NaCaMgAlSi₄O₁₂ (C2)
functional: r²SCAN
formation energy: -3.10 eV per atom

Li₂MgH₄ (Pbam)
functional: r²SCAN
formation energy: -0.36 eV per atom